Computed values

compound  case  theory  remark  maximum Gibbs energy rise from the reactants or any minimum to a later transition state at 80 °C [kJ mol⁻¹]  lg(k/s⁻¹) per bond from Eyring theory at 80 °C and c(etchant) = 1 mol/L  maximum Gibbs energy rise from the reactants or any minimum to a later transition state at 160 °C [kJ mol⁻¹]  lg(k/s⁻¹) per bond from Eyring theory at 160 °C and c(etchant) = 1 mol/L
H3PO4-assisted hydrolysis of the Ge–Si bond in the SiGe cluster model Ge(SiH3)2(OH)-SiH3 in aqueous solution  3 extra explicit H2O, [etchant] = 1 M, direct route, no adduct  ωB97M-V/SMD//B3LYP-D4  this method missed its lab check; the change with temperature is unreliable; ωB97M-V's barriers for Ge and SiGe are far above those from measured etch rates  185.1  -14.5  201.1  -11.3